formula, case, functional, remark, segregation energy referenced to the identical defect in bulk Al₂O₃ (negative values favor segregation) [eV]
diffusion of the O self-interstitial along the (01-12) twin boundary in corundum Al2O3, charge 0, DD-PBE0, the same calculation in r2SCAN missed its lab check, -0.82